## tetragonal tungsten disilicide in #139, (110) surface plane, 4.6 Å slab
DFT (PBE) results
work function Φ: 4.4 eV
experimental value: WSi2 (I4/mmm): work function = 4.7 eV (300 K)

## Cd4SeS3 in Pm-3m
DFT (PBE) results
Debye temperature from elastic wave velocities: 277.1 K

## NiSi2 (nickel disilicide) in #225, (110) surface plane, 7.6 Å slab
r2SCAN meta-GGA results
work function Φ: 4.6 eV
experimental value: NiSi2 (Fm-3m): work function = 5.03 eV

## MgBeO2 (magnesium beryllium oxide) in #8
r2SCAN meta-GGA results
effective mass of electrons: 0.43 m_e

## Ga2AsSb in #156, Te substituting for Sb (TeSb), 1/9 substitution
PBE+D3(BJ) results
calculated energy gap between occupied and unoccupied states: 0.000 eV

## Sc4Se3Te3, neutral Se vacancy (VSe) (6-fold site) in a sheet, 20-site supercell, all Δμ = 0 relative to the elemental phases
DFT (PBE) results
energy of formation: 3.9 eV

## Li2AuAlAs2 (lithium gold aluminum arsenide) in #160, (11-20) surface plane, 4.3 Å slab
DFT (PBEsol) results
surface energy σ: 0.4 J m⁻²

## ZnSiN2 (zinc silicon nitride) in #156
PET-OMat-S (machine-learned potential) results
bulk modulus B: 162 GPa

## Li2TaNbO6 (lithium tantalum niobium oxide) in #38
DFT (PBEsol) results
bulk modulus B: 74 GPa

## orthorhombic nickel germanide, (100) surface plane, 10.6 Å slab
PET-OMat-S (machine-learned potential) results
surface energy σ: 1.6 J m⁻²

## cinnabar-type mercury selenide in #152, neutral Se-on-Hg antisite defect (SeHg), supercell of 24 atoms, under selenium-rich conditions
PET-OMAD-S (machine-learned potential) results
energy of formation: 0.8 eV

## Sn2SSe3 in #164, Cl substituting for Se (ClSe) (site 3 of 3), 16.7% Cl doping
PBE+D3(BJ) results
calculated energy gap between occupied and unoccupied states: 0.000 eV

## Si3GeSn2 in #8, (010) surface plane, 4.1 Å layer with hydrogen surface passivation
r2SCAN meta-GGA results
ionization potential (IP): 5.1 eV

## t-zirconia, (100) surface plane, 7.2 Å slab
r2SCAN meta-GGA results
remark: doubtful: the cells may differ in a second way, such as a distortion that only some of them made, so their differences needn't come from the stated change
E_vac − E_CBM: 2.2 eV
experimental value: ZrO2 (phase not stated): electron affinity = 2.5 eV

## La4Pt4Bi3Sb (lanthanum platinum bismuth antimonide) in #215
DFT (PBEsol) results
average volume per atom: 27 A^3/atom

## SnGe (tin germanide) in #166, (0001) surface plane, 14.4 Å layer with hydrogen surface passivation
DFT (PBE) results
remark: doubtful
density of electronic states g(E) within roughly 0.2 eV on either side of the Fermi level: 0.031 states/eV per atom

## BaPbNb2O6 (barium lead niobium oxide) in #225, neutral Pb-on-Nb antisite defect (PbNb), 30-site supercell, all Δμ = 0 relative to the elemental phases
SevenNet-0 (machine-learned potential) results
energy of formation: 3.2 eV

## W4Ag intermetallic in #69, (010) surface plane, 4.5 Å slab
DFT (PBE) results
mean nearest-neighbour distance: 2.622 Å
height difference between the highest and lowest nuclei in the film: 2.604 Å
minimum nearest-neighbour distance: 2.475 Å

## O3-LiMoO2, (11-20) surface plane, 8.3 Å slab
DFT (PBEsol) results
density of electronic states g(E) within roughly 0.2 eV on either side of the Fermi level: 0.322 states/eV per atom

## HfTi2 intermetallic in #12, (100) surface plane, 7.3 Å slab
DFT (PBEsol) results
surface energy σ: 1.9 J m⁻²

## LuYOsAg intermetallic in #216
DFT (PBEsol) results
minimum optical phonon frequency ω_min at the Γ point (imaginary modes negative): 96.00 1/cm

## rocksalt cadmium oxide
DFT (PBEsol) results
density of electronic states g(E) within roughly 0.2 eV on either side of the Fermi level: 0.229 states/eV per atom
mean Fermi velocity ⟨v_F⟩: 2.354 10⁵ m/s

## NaLi2S3 (sodium lithium sulfide) in #38
r2SCAN meta-GGA results
remark: doubtful: it includes the strain energy of another functional's geometry
energy relative to the composition-weighted average of NaS and LiS in their P-62m forms: 33.95 meV atom⁻¹

## HfO2 in P42/nmc, (100) surface, 8.9 Å film
PBE0@PBE results
E_vac − E_CBM: 1.0 eV
experimental value: HfO2 (phase not stated): electron affinity = 2.5 eV